Calculations on the etch step (*O)SiF3 + CH3F(g) → *OCH3 + SiF4(g) (CH3F breaking the last Si-O back bond; once the site has reacted with 1 HF) on α-quartz SiO2(0001) with a geminal silanol density of 9.7 nm⁻² (1.44 nm² cell) with r2SCAN+rVV10 (remark: not checked against measurements; a better way to the gas may need less; other bonds change too) yield a desorption energy of the gas-phase product of 0.29 eV.
Calculations on the etch step *OH + *OH → *O + H2O(g) (H2O forming from OH and a neighbouring OH; once the site has reacted with 2 HF) on bare α-Al2O3(1-102) (1.22 nm² cell) with r2SCAN+rVV10 (remark: not checked against measurements; a better way to the gas may need less; the product is barely a minimum) yield a desorption energy of the gas-phase product of 2.48 eV.